{"compound": "CO adsorbed on TiN(111), with a full layer of F in the places of the next N", "system": "coverage 1.08 per nm², intact", "method": "rev-vdW-DF2", "remark": "an idealized termination; a bond of the surface opens", "shortest interfacial C-Ti bond, adsorbate C to substrate Ti [Å]": 1.88}
{"compound": "MgCp2 adsorbed on bare Ti(0001)", "system": "coverage 0.84 per nm², intact", "method": "rev-vdW-DF2", "remark": "the program warned about an electronic state; at best metastable, as a reacted form is lower in r2SCAN+rVV10", "shortest interfacial C-Ti bond, adsorbate C to substrate Ti [Å]": 2.08}